Simulation summary

a 5-atom Zn cluster on W(110), unreacted with the surface
functional: RPBE
remark: the same calculation in r2SCAN+rVV10 missed its lab check
energy of the heaped or upright form less the flat-lying form: 0.83 eV

single Ni adatom at an A step (with a square microfacet) of Ru(0001)
functional: RPBE
adsorption energy difference between the foot of the step and the terrace (step minus terrace, negative if the step is favored): -0.806 eV

Pb₅Sc₆ (space group Ibam), r2SCAN structure, axes c < a < b
functional: PBEsol + Boltzmann transport with a constant mean free path
remark: the same calculation in r2SCAN missed its lab check
295 K Hall concentration (unsigned, from the mean Hall coefficient): 0.689 ×10²² cm⁻³
Hall mobility μH at 295 K per nanometer of mean free path: 2.20 cm² V⁻¹ s⁻¹

reaction CO* → C* + O* on Si-terminated C54-TiSi2(111) precovered with 13.2 Si per nm², 1.36 nm² cell
functional: rev-vdW-DF2
remark: this method missed its lab check on clean surfaces' barriers; the surface itself rearranges; the search may have missed a lower arrangement of the layer; the clean surface's value is doubtful
ETS(covered) − ETS(clean), both relative to the gas phase: -0.10 eV

gaseous YCp2F
functional: PBE0-D3(BJ)
shortest Y-C bond in the coordination sphere of the central atom: 2.626 Å
d_max(Y-C), center to ligand: 2.647 Å
d(Y-F), centre to ligand: 2.009 Å
IAO atomic charge at the Y center: 1.41 e
QTAIM charge on the central Y: 2.07 e

sapphire (Al₂O₃), Cl–F defect pair (Cl_O–F_O), charge 0, atom: Al with 2 O at 1.80 to 1.86 Å, 1 F at 1.88 Å and 1 Cl at 2.23 Å, 1.3 Å from the defect
functional: HSE06 ΔSCF on r2SCAN geometries
remark: such values missed their lab check, which had only other elements
change in aluminum 2p binding energy from its perfect-crystal value: -0.89 eV

underdense amorphous InGaZnO₄ of density 4.75 g/cm³, Ga atom (bonded to 4 O; 3.03 Å from the defect) at interstitial H (charge -1; as H on metal; nearest metals Ga at 1.6 Å, In at 2.3 Å, Zn at 2.7 Å, Ga at 3.0 Å and Ga at 3.0 Å)
functional: HSE06 on r2SCAN geometries
remark: such values missed their lab check; a learned potential made the glass; usually not the lowest form at this charge; includes a lasting rearrangement of the glass
NQCC C_Q for Ga-71: -6.1 MHz

adsorbed O₂ on a bare β-Mo₂N (001) surface, coverage 0.69 per nm², intact
functional: r2SCAN+rVV10
remark: the surface is metastable, as it has a lower form; at best metastable, as a reacted form is lower in r2SCAN+rVV10
shortest bond from adsorbate O to surface Mo: 1.97 Å
largest Δd(O-O) on adsorption: 0.271 Å